First-principles data

When gaseous Rh(cod)⁻ (singlet, anion of: (1,5-cyclooctadiene)rhodium) is calculated with ωB97X-D3(BJ) (remark: a ground state's spin is unsure), the shortest centre–ligand Rh–C bond distance is 2.003 Å and the maximum Rh–C distance (central atom to ligand) is 2.166 Å. We ran r²SCAN+rVV10 on an isolated slab with 8 metal-atom layers built from bulk P42/nmc ZrO2 in the (100) orientation (indices based on a 3.6 × 3.6 × 5.2 Å unit cell, -1.5% in-plane biaxial strain, no adsorbates) (remark: not checked against measurements; the film left that phase as it relaxed, and what it became depends on the search) and found that its distance between cation planes 1 and 2, counting inward from the surface (average of top and bottom faces) is 1.228 Å, its distance between cation planes 2 and 3, counting inward from the surface (average of top and bottom faces) is 2.452 Å, its distance between cation planes 3 and 4, counting inward from the surface (average of top and bottom faces) is 1.400 Å and its distance between cation planes 4 and 5, counting inward from the surface (average of top and bottom faces) is 2.316 Å. We ran r²SCAN+rVV10 on PH3-adsorbed hydroxylated m-HfO2 (001) surface, 7.6 bridging OH groups/nm² (molecular adsorption, coverage 0.95 nm⁻²) and found that its slab deformation energy is 0.14 eV, its molecular deformation energy on adsorption is 0.03 eV, its interaction energy of the deformed adsorbate and surface is -0.73 eV, its nonlocal vdW term of the adsorption energy is -0.21 eV, its ΔE_ZPE on adsorption is 0.07 eV and its highest-frequency harmonic mode of the adsorbate is 2455 cm-1. When the (In_Zn–V_Zn) defect complex in wurtzite zinc oxide (charge +1, spin 1, about Cs symmetry, nucleus: O with 3 Zn at 1.91 to 1.94 Å, 3.56 Å from the atom with the most spin) is calculated with PBEsol on HSE06 geometries, the isotropic hyperfine parameter a for ¹⁷O is -2.52 MHz, the ¹⁷O anisotropic hfi parameter (A∥ − a)/2 is -5.72 MHz, the ¹⁷O CQ is 2.34 MHz and the spin density integrated over the atom's Voronoi cell is 0.084 electrons. When the (C_N–P_Si) defect complex in β-silicon nitride (charge -1, spin 1/2, on the N site with 3 Si at a mean 1.74 Å, about Cs symmetry, nucleus: Si with 4 N at 1.71 to 1.75 Å, 2.91 Å from the atom with the most spin, mean of 2 alike) is calculated with DD-PBE0 on HSE06 geometries (remark: this charge is never the stable one), the spin density integrated over the atom's Voronoi cell is 0.009 electrons. When Al5Mo (space group R-3c) (orientation-averaged, single crystal, diffuse surface scattering (p = 0)) is calculated with PBEsol + a Boltzmann size-effect model (remark: not checked against measurements; its bulk resistivity comes from a calculation that missed its lab check), the resistivity of a 5 nm wide square wire at 295 K is 63.3 μΩ cm, the resistivity of a 10 nm wide square wire at 295 K is 41.6 μΩ cm, the resistivity of a 20 nm wide square wire at 295 K is 30.5 μΩ cm and the resistivity of a 50 nm wide square wire at 295 K is 24.0 μΩ cm. We ran r²SCAN+rVV10 on rescaled r²SCAN geometries on F trapped at a vacancy in Al (aluminum) (space group Fm-3m) (exposed to HF and H2 at 1 bar each, equilibrium vacancy population, compound formation suppressed) (remark: not checked against measurements) and found that its log₁₀ solubility of F (F/host atomic ratio) at 100 °C is -7.3, its log₁₀ solubility of F (F/host atomic ratio) at 400 °C is -5.6 and its log₁₀ solubility of F (F/host atomic ratio) at 800 °C is -4.7. When vacancy-compensated monoclinic P21/c HfO2 (6.25 cation% Al, 1.56% of O sites vacant) with the dopants in successively filled adjacent cation layers perpendicular to [010] of the polar phase (fully relaxed Hf30Al2O63 supercell) is calculated with DFT-r2SCAN, the average clamped static dielectric constant is 17.6, the smallest principal value of εr^S (static) is 15.1, the intermediate principal static dielectric constant (strain-clamped) is 18.0 and the highest principal static k value at fixed strain is 19.7. When HfO2:Cd (Pca2₁, 3.12% cation-site substitution, 1.56% of O sites vacant for charge balance) (stress-free, one Hf31CdO63 SQS, homogeneous ferroelectric reversal along the tetragonal-mediated path) is calculated with DFT (LDA) (remark: not checked against measurements), the ΔEsw (switching barrier) is 61.5 meV per formula unit, the end-point energy difference of the switching path (final minus initial) at fixed dopant arrangement is 11.6 meV per formula unit and the Ps along c (ΔP/2) is 52.6 μC/cm2. When a reaction intermediate along the gas-phase insertion pathway from AlH(CH3)2 and SiCl2 to Al(SiHCl2)(CH3)2 (2S+1 = 1, bonds present: old and new, off-path structure) is calculated with ωB97M-V//ωB97X-D3(BJ) (remark: not checked against measurements), the H_rel (298 K, separated reactants as zero) is -123.1 kJ/mol. When TiCl4 adsorbed on tetragonal SrTiO3(001) with a hydroxylated SrO termination carrying 3.3 OH shared between two Sr atoms and 3.3 lattice OH per square nanometre (molecular adsorption, coverage 0.83 nm⁻²) is calculated with r²SCAN+rVV10 (remark: not checked against measurements; the real surface's reconstruction is left out; the surface is metastable, as it has a lower form; a bond of the surface opens), the adsorption energy (negative if bound) is -3.71 eV. When ClF3 on clean Mo(110) (coverage 0.89 per nm², reacted: split into Cl (on Mo) and 3 × F (on Mo), 3 Cl-F bonds opened) is calculated with r²SCAN+rVV10, the length of the shortest adsorbate-to-surface Cl-Mo bond is 2.50 Å and the length of the shortest adsorbate-to-surface F-Mo bond is 2.12 Å. We ran DFT-r2SCAN on an O atom (bonded to 3 Ga; 3.76 Å from the defect) at interstitial H (charge +1; as a hydroxyl; nearest metals Ga at 2.5 Å, In at 2.6 Å, In at 2.7 Å, In at 2.9 Å and Ga at 2.9 Å) in InGaZnO4 in the amorphous state (remark: not checked against measurements; a learned potential made the glass; includes a lasting rearrangement of the glass; without the cell's charged background, about 0.2 eV higher per unit of positive charge; with the core hole its sign may differ) and found that its O 1s BE shift (initial state only) vs. mean O BE of the defect-free film is 0.23 eV and its initial-state O 1s core-level shift (CLS) from the same atom's binding energy in the pristine structure is 0.19 eV. When pentakis(dimethylamido)tantalum adsorbed on a full inhibitor layer of aniline (bound by aniline → C6H6N* + ½ H2; 1.9 per nm²) on clean (0001) surface of ruthenium (1.57 nm² slab cell, gas phase at 10 Pa) is calculated with transition-state theory on optB88-vdW//r²SCAN+rVV10 (remark: not checked against measurements; with estimated vibrations), the common logarithm of the fraction of sites occupied by the intact molecule at equilibrium at 250 °C, disregarding reactions is -4.8. When the transformation of Ti(OH)2(OOH)(NHTi(OH)3) into Ti(OH)2(OOH)(OP(O)(OH)2) by aqueous H3PO4 with release of Ti(OH)3(NH2) (1 molar in pure water, molecules treated as undissociated, explicit solvent omitted) is calculated with r²SCAN-D4/SMD//B3LYP-D4 (remark: checked against only a few measurements), the Gibbs free energy of reaction at 25 °C is -70.2 kJ/mol. We ran ωB97M-V//ωB97X-D3(BJ) on the gas-phase dissociation Al(acac)⁻ → Al⁻ + acac (acac: acetylacetonato) (remark: not checked against measurements) and found that its dissociation energy (T = 0 K) is 5.48 eV. When the reaction Co(acac)2(g) + AlI3(g) → CoAl(s) + 2 CH3CHCH2(g) + 11/3 CO(g) + 3/2 I2(g) + 1/3 CH4(g) + 1/3 H2O(g) (acac: acetylacetonate) is calculated with rev-vdW-DF2 (remark: this method missed its lab check, putting depositions too far uphill), the reaction energy from total electronic energies is 5.90 eV, the Gibbs reaction energy at 200 °C, all gases at 1 bar each is 1.13 eV, the Gibbs reaction energy at 300 °C, all gases at 1 bar each is 0.22 eV and the Gibbs reaction energy at 400 °C, all gases at 1 bar each is -0.67 eV. We ran r²SCAN+rVV10 on atomic H adsorbed on fluorinated bixbyite In2O3(111), with 10.1 F per nm² (coverage 0.56 per nm²) (remark: a self-trapped state could be lower; the gap nearly closes, so it's sensitive to the cell and method; one of several forms of this termination) and found that its Bader charge on the adsorbate (net, positive for electron loss) is 0.64 e, its adsorbate-induced shift of the vacuum level is -0.49 eV and its magnitude of the net Hirshfeld spin moment on the adsorbate is 0.00 μ_B. When a free-standing 2.38 nm thick (0001) film of Os (space group P63/mmc) (11 atomic layers, 300 K, current along [11-20]) is calculated with PBEsol + non-self-consistent spin-orbit coupling on rescaled r²SCAN geometries (remark: not checked against measurements), the ballistic Landauer conductance per unit width at μ − EF = -0.2 eV is 36.8 G₀/nm, the ballistic Landauer conductance per unit width at μ − EF = -0.1 eV is 37.5 G₀/nm, the ballistic Landauer conductance per unit width at μ − EF = +0.1 eV is 37.6 G₀/nm and the ballistic Landauer conductance per unit width at μ − EF = +0.2 eV is 38.6 G₀/nm. When an O atom (of a hydroxyl; neighbours Zn at 1.99 Å (which has 4 O), In at 2.17 Å (5 O), In at 2.59 Å (6 O); H at 1.010 Å; 1.01 Å from the defect) at interstitial H (charge +1; as a hydroxyl; nearest metals Zn at 2.4 Å, In at 2.6 Å, In at 2.7 Å, Zn at 2.8 Å and Ga at 2.9 Å) in amorphous 2:2:1 indium-gallium-zinc oxide (1 eV broadening, energies calibrated against the measured ZnO peak) is calculated with LAK with a full core hole on r²SCAN geometries (remark: such values missed their lab check; a learned potential made the glass), the O K-edge onset energy (σ = 0.25 Mb) is 532.74 eV, the centroid energy of the O K-edge absorption spectrum between 528 and 548 eV is 539.43 eV, the E_peak (O K-edge XAS, peak 1 of 3) is 534.3 eV, the energy of the 2nd of 3 peaks in the O K-edge XANES is 539.3 eV and the energy of the 3rd of 3 peaks in the O K-edge XAS spectrum is 543.8 eV. When nitrogen vacancy near the interface of silicon (001) with Si3N4 (0.5 Å into the Si from interface 2, at a site bonded to 3 Si, Fermi level at the VBM of Si, against N2 molecules) is calculated with DFT-r2SCAN (remark: one site in one model; probably a metastable form; not checked against measurements), the formation energy of the 0 charge state is 3.87 eV. We ran PBE0-D3(BJ)/SMD//B3LYP-D4 on the aqueous cleavage of the Si-O bond of Si(CH3)3-OSi(OH)3 (a cluster model of a silylated oxide or low-k film) by F⁻ (extra explicit waters: 3, etchant: 1 M, mechanism: associative) (remark: this method missed its lab check) and found that its Gibbs free energy of the reactant complex relative to the separated reactants at 25 °C is 13.5 kJ/mol, its ΔG of TS1 for Si-F bond formation at 25 °C with respect to the separate reactants is 97.6 kJ/mol, its free energy of the adduct intermediate relative to the isolated reactants at 25 °C is 84.1 kJ/mol, its G(TS2) − G(separated reactants) for the Si–O bond-breaking step at 25 °C is 88.4 kJ/mol and its ΔG of the product complex vs. separated reactants (25 °C) is 53.1 kJ/mol. We ran ωB97M-V//PBE0-D3(BJ) on the gas-phase reaction AsH2(OtBu) → AsH2(OH) + Me2C=CH2 (remark: not checked against measurements) and found that its single-step enthalpy barrier at 298 K is 233.3 kJ/mol, its ΔG^‡ for one step at 298 K, 1 bar is 228 kJ/mol, its ΔG^‡ for one step at 500 K, 1 bar is 225 kJ/mol and its ΔG^‡ for one step at 700 K, 1 bar is 222 kJ/mol. When the mean line of the regular Ga atoms inside the amorphous InGaZnO4 in a stack of amorphous InGaZnO4 capped with amorphous HfO2 is calculated with PBEsol on HSE06 geometries (remark: one small model of the interface), the standard deviation of the initial-state Ga 2p core-level shift across atoms is 0.21 eV. When Ir grown pseudomorphically on Cu(110) (θ = 1 ML) is calculated with r²SCAN+rVV10, the E_vac − EF is 5.55 eV, the shortest distance between the first layer and substrate Cu atoms is 2.54 Å, the average Bader charge of the first-layer atoms is -0.28 e, the unsigned Hirshfeld spin moment per atom in the outermost layer is 0.00 μ_B and the first moment of the top layer's d-projected DOS relative to EF is -1.87 eV. When the (Si_Ga–H_i) defect complex in CuAu-type In0.5Ga0.5As (ordered alloy, ground-state structure in each charge state) is calculated with DFT-HSE06 (remark: not checked against measurements), the P_min (q = 0), lowest principal value of the elastic dipole tensor Pij (P > 0 for expansion) is -1.3 eV, the second-largest principal component of the elastic dipole tensor for charge state 0 (positive if the defect expands the lattice) is -0.6 eV and the maximum eigenvalue of the elastic dipole tensor Pij for q = 0 (positive = expansive) is 0.7 eV. When the reaction Si-H* + TiBr4 → Si-Br* + TiHBr3 on Si(100)-(2×1):H with one H per dimer atom (1.18 nm² slab cell, gas phase at 10 Pa) is calculated with transition-state theory on HSE06-D3(BJ)//r²SCAN+rVV10 (remark: not checked against measurements), the log10(k_des/s⁻¹) of the gaseous product at 250 °C is 12.6. We ran B2GP-PLYP-D3(BJ)//ωB97X-D3(BJ) on the gas-phase ion-pair formation e⁻ + CF3CH2CH3 → CH3CHCF3⁺ + H⁻ + e⁻ (parent molecule: 1,1,1-trifluoropropane) (remark: not checked against measurements) and found that its thermochemical threshold at 0 K is 12.55 eV. We ran ωB97X-D3(BJ) on gaseous InCl(NMe2)2⁺ (doublet, cation of: chlorobis(dimethylamido)indium) and found that its distance between the indium and chlorine atoms is 2.260 Å, its shortest centre–ligand In–N bond distance is 1.951 Å, its maximum In–N distance (central atom to ligand) is 2.196 Å, its min ∠Cl-In-N is 102 °, its max. bond angle Cl-In-N is 144 ° and its angle between two In–N bonds is 114 °. We ran r²SCAN-D4//ωB97X-D3(BJ) on the gas-phase dissociation SiCl4(NHMe2) → SiCl3(NHMe2) + Cl (remark: not checked against measurements) and found that its dissociation energy at 0 K is 4.06 eV. When the reaction HfCp(NMe2)3 → C11H22HfN3* + H* (by C-H scission; HfCp(NMe2)3 = (cyclopentadienyl)tris(dimethylamido)hafnium) at a full inhibitor layer of isopropanol (bound by iPrOH → C3H7O* + ½ H2; 4.0 per nm²), less one molecule per cell, on clean (110) surface of tungsten (in-plane cell area 1.48 nm²) is calculated with r²SCAN+rVV10 (remark: an unconfirmed saddle), the reacting C-H distance at the transition state is 1.57 Å, the reacting H-W distance at the transition state is 1.84 Å and the reacting C-W distance at the transition state is 2.54 Å. When L12 Cu3Au (space group Pm-3m) is calculated with RPBE + Boltzmann transport with electron-phonon scattering (remark: the same calculation in r2SCAN missed its lab check on Hall coefficients for a constant mean free path), the low-field ordinary Hall constant at 295 K (positive if hole-like) is 0.440 ×10⁻¹⁰ m³/C and the phonon-limited Hall mobility μH at 295 K is 13 cm²/Vs.